DFT results

Q: What does r2SCAN+U give for Sr3YCoO6 (space group R-3c)?
A: The energy separation between the two highest valence bands is 0.18 eV.

Task: estimate the DFT-r2SCAN result for Fe2Pd6Ga (space group C2/m).
Answer: per-atom electron population of the occupied Fe(3d) states 6.4, iron 3d band centre (filled states only, Fermi level at zero) -3.59 eV, per-atom electron population of the occupied Pd(4d) states 9.3, palladium 4d band centre (filled states only, Fermi level at zero) -3.06 eV, per-atom electron population of the occupied Ga(4s) states 1.2 and gallium 4s band centre (filled states only, Fermi level at zero) -6.85 eV